Simulation summary

Ce2Pt5RhB2 (I4/mmm) by r²SCAN (remark: doubtful: it includes the strain energy of another functional's geometry) => CeRh3B–CePt3B mixing energy (Pm-3m endmembers as reference) 11.41 meV per atom